Simulation summary

formula; space group; system; method; result
Sr₂Sc₂Se₅; Ima2; -; mBEEF; calculated band gap 1.84 eV
MnIr₃Al₂; P3̄m1; udud magnetic order; DFT-LDA; total magnetic moment per atom 0.00 μ_B/atom
Ta₃WB₃; R3m; [0001] axis strained by +2.25%, remaining dimensions unchanged; r2SCAN meta-GGA; "DOS near E_F (about ±0.2 eV) 0.385 states/eV per atom; strain energy E_s 7.953 meV atom⁻¹; applied uniaxial stress (σ > 0 for tension) 8.877 GPa"
perovskite CsCaH3; Pm-3m; -; r2SCAN meta-GGA; V/N 19.6 Å³ per atom